Calculated properties

Q: What does r²SCAN give for YTaSe3S3 [Pm, No. 6] (remark: doubtful: it includes the strain energy of another functional's geometry)?
A: The alloy formation enthalpy from the Pm parent compounds YTaS6 and YTaSe6 is 20.48 meV atom⁻¹.

Task: estimate the LDA result for YTaSe5S [Pm, No. 6] (remark: doubtful: it includes the strain energy of another functional's geometry).
Answer: alloy formation enthalpy from the Pm parent compounds YTaS6 and YTaSe6 22.80 meV atom⁻¹